Calculated properties

Calculations on Ga2Zn2YLa (P-3m1) with DFT-r2SCAN yield a plasma frequency of 3.41 eV, a rms Fermi velocity of 4.57 ×10⁵ m/s, a resistivity times mean free path of 22.1 ×10⁻¹⁶ Ω m², a lowest plasma frequency of 2.27 eV, a highest plasma frequency of 3.86 eV and a resistivity times mean free path along best axis of 18.8 ×10⁻¹⁶ Ω m². Calculations on Sn4PtCa (P21/m) with DFT-r2SCAN yield a plasma frequency of 4.15 eV, a rms Fermi velocity of 6.48 ×10⁵ m/s, a resistivity times mean free path of 19.7 ×10⁻¹⁶ Ω m², a lowest plasma frequency of 3.50 eV, a highest plasma frequency of 4.83 eV and a resistivity times mean free path along best axis of 14.4 ×10⁻¹⁶ Ω m². With DFT-r2SCAN, we obtain for In2Pd8S (Immm) a plasma frequency of 3.85 eV, a rms Fermi velocity of 4.51 ×10⁵ m/s, a resistivity times mean free path of 16.1 ×10⁻¹⁶ Ω m², a lowest plasma frequency of 3.33 eV, a highest plasma frequency of 4.60 eV and a resistivity times mean free path along best axis of 11.3 ×10⁻¹⁶ Ω m². Calculations on AlIn2Sr8 (Immm) with DFT-r2SCAN yield a plasma frequency of 1.44 eV, a rms Fermi velocity of 2.48 ×10⁵ m/s, a resistivity times mean free path of 65.6 ×10⁻¹⁶ Ω m², a lowest plasma frequency of 1.09 eV, a highest plasma frequency of 1.86 eV and a resistivity times mean free path along best axis of 41.7 ×10⁻¹⁶ Ω m². With DFT-r2SCAN, we obtain for GaCuTi (Imma) a plasma frequency of 4.01 eV, a rms Fermi velocity of 4.31 ×10⁵ m/s, a resistivity times mean free path of 13.9 ×10⁻¹⁶ Ω m², a lowest plasma frequency of 3.65 eV, a highest plasma frequency of 4.44 eV and a resistivity times mean free path along best axis of 11.8 ×10⁻¹⁶ Ω m². Calculations on CoFe2CrP2 (Pmc21) with DFT-r2SCAN yield a plasma frequency of 0.81 eV, a rms Fermi velocity of 0.85 ×10⁵ m/s, a resistivity times mean free path of 67.9 ×10⁻¹⁶ Ω m², a lowest plasma frequency of 0.61 eV, a highest plasma frequency of 0.98 eV and a resistivity times mean free path along best axis of 49.5 ×10⁻¹⁶ Ω m². With DFT-r2SCAN, we obtain for Sr2MgRh4Bi3 (P-4m2) a plasma frequency of 3.40 eV, a rms Fermi velocity of 4.15 ×10⁵ m/s, a resistivity times mean free path of 19.6 ×10⁻¹⁶ Ω m², a lowest plasma frequency of 3.02 eV, a highest plasma frequency of 3.57 eV and a resistivity times mean free path along best axis of 16.9 ×10⁻¹⁶ Ω m². With DFT-r2SCAN, we obtain for PbAgEr (P-62m) a plasma frequency of 1.45 eV, a rms Fermi velocity of 3.96 ×10⁵ m/s, a resistivity times mean free path of 96.2 ×10⁻¹⁶ Ω m², a lowest plasma frequency of 1.20 eV, a highest plasma frequency of 1.85 eV and a resistivity times mean free path along best axis of 62.6 ×10⁻¹⁶ Ω m². Calculations on RhNbHf2 (P4/mmm) with DFT-r2SCAN yield a plasma frequency of 5.50 eV, a rms Fermi velocity of 4.67 ×10⁵ m/s, a resistivity times mean free path of 8.21 ×10⁻¹⁶ Ω m², a lowest plasma frequency of 5.10 eV, a highest plasma frequency of 6.21 eV and a resistivity times mean free path along best axis of 6.67 ×10⁻¹⁶ Ω m². With DFT-r2SCAN, we obtain for AuRh2Sc2 (P4/mbm) a plasma frequency of 3.43 eV, a rms Fermi velocity of 3.98 ×10⁵ m/s, a resistivity times mean free path of 17.7 ×10⁻¹⁶ Ω m², a lowest plasma frequency of 2.93 eV, a highest plasma frequency of 3.66 eV and a resistivity times mean free path along best axis of 14.8 ×10⁻¹⁶ Ω m². Calculations on Sc8GeTe4Se3 (R-3m) with DFT-r2SCAN yield a plasma frequency of 3.01 eV, a rms Fermi velocity of 3.90 ×10⁵ m/s, a resistivity times mean free path of 22.8 ×10⁻¹⁶ Ω m², a lowest plasma frequency of 2.19 eV, a highest plasma frequency of 3.34 eV and a resistivity times mean free path along best axis of 18.7 ×10⁻¹⁶ Ω m². Calculations on LaPdAuSn (P63mc) with DFT-r2SCAN yield a plasma frequency of 4.41 eV, a rms Fermi velocity of 4.46 ×10⁵ m/s, a resistivity times mean free path of 13.5 ×10⁻¹⁶ Ω m², a lowest plasma frequency of 3.20 eV, a highest plasma frequency of 4.91 eV and a resistivity times mean free path along best axis of 12.2 ×10⁻¹⁶ Ω m². Calculations on HfGeTe (P4/nmm) with r²SCAN+rVV10 yield a plasma frequency of 3.62 eV, a rms Fermi velocity of 7.87 ×10⁵ m/s, a resistivity times mean free path of 31.6 ×10⁻¹⁶ Ω m², a lowest plasma frequency of 1.26 eV, a highest plasma frequency of 4.34 eV and a resistivity times mean free path along best axis of 22.6 ×10⁻¹⁶ Ω m². Calculations on In8RuY2 (P4/mmm) with DFT-r2SCAN yield a plasma frequency of 4.21 eV, a rms Fermi velocity of 7.14 ×10⁵ m/s, a resistivity times mean free path of 20.6 ×10⁻¹⁶ Ω m², a lowest plasma frequency of 3.47 eV, a highest plasma frequency of 4.53 eV and a resistivity times mean free path along best axis of 18.0 ×10⁻¹⁶ Ω m². Calculations on Zr4InC2Sb (P-6m2) with DFT-r2SCAN yield a plasma frequency of 4.14 eV, a rms Fermi velocity of 5.91 ×10⁵ m/s, a resistivity times mean free path of 17.1 ×10⁻¹⁶ Ω m², a lowest plasma frequency of 2.25 eV, a highest plasma frequency of 4.82 eV and a resistivity times mean free path along best axis of 12.8 ×10⁻¹⁶ Ω m². With DFT-r2SCAN, we obtain for Zn8Ir2Ni (Immm) a plasma frequency of 4.76 eV, a rms Fermi velocity of 6.40 ×10⁵ m/s, a resistivity times mean free path of 14.8 ×10⁻¹⁶ Ω m², a lowest plasma frequency of 3.11 eV, a highest plasma frequency of 6.29 eV and a resistivity times mean free path along best axis of 8.72 ×10⁻¹⁶ Ω m².